| Formula | Functional | Remark | hop frequency per pathway along the bottom of the step at 25 °C [s⁻¹] | hop frequency per pathway along the bottom of the step at 100 °C [s⁻¹] | hop frequency per pathway along the bottom of the step at 250 °C [s⁻¹] | hop frequency per pathway along the bottom of the step at 400 °C [s⁻¹] |
|---|---|---|---|---|---|---|
| a single Rh adatom at an A step (with a square microfacet), with Ta in every second site of its edge, of Rh(111) | transition-state theory on PBEsol | the same calculation in r2SCAN+rVV10 missed its lab check on barriers; the added element's arrangement is assumed | 5.3e-05 | 0.13 | 980 | 140000 |
| stepped Cu(100) surface with a single Co adatom at a close-packed step | transition-state theory on PBEsol with r²SCAN+rVV10's prefactor | the same calculation in r2SCAN+rVV10 missed its lab check on barriers | 99000 | 3.3e+06 | 1.8e+08 | 1.7e+09 |